| compound | symmetry | functional | enthalpy of formation [eV atom⁻¹] |
|---|---|---|---|
| Cu2CeSe3 | P21/m | r2SCAN+rVV10 | -0.9 |
| CoWP8 | P-31c | DFT-r2SCAN | -0.3 |
| Pt5MnMg6 | Immm | DFT-r2SCAN | -0.8 |
| LiZnGaF6 | P42nm | DFT-r2SCAN | -2.9 |
| RhCs3Cl6 | C2/m | r2SCAN+rVV10 | -1.8 |
| IrHgTlF6 | P-31c | DFT-r2SCAN | -1.7 |
| ScIr2Si2 | P4/nmm | DFT-r2SCAN | -1.0 |
| Zr2N2Te | P63/mmc | DFT-r2SCAN | -1.7 |
| FeRh5Ir2 | I4/mmm | DFT-r2SCAN | -0.1 |
| Hf3Ge | I-4 | DFT-r2SCAN | -0.5 |
| In2Mg15Ca2 | R-3m | DFT-r2SCAN | -0.1 |
| sillenite-type GaBi12O20 | - | DFT-r2SCAN | -1.3 |